Calculated properties

At the DFT-LDA level, Hf<sub>0.5</sub>Zr<sub>0.5</sub>O<sub>2</sub> (polar orthorhombic Pca2₁) doped with La on 6.25% of the cation sublattice and charge-balanced by vacancies on 1.56% of O sites (0% biaxially strained (001) film, disorder represented by a single Hf<sub>15</sub>Zr<sub>15</sub>La<sub>2</sub>O<sub>63</sub> SQS, concerted polarization flip, polar and spacer layers exchanging roles) (remark: not checked against measurements) shows a polarisation switching barrier of 43.6 meV per formula unit, an energy difference between the reversed and initial states at fixed dopant positions of 29.0 meV per formula unit and a switched charge density along c divided by two (P<sub>s</sub>) of 42.6 μC cm⁻².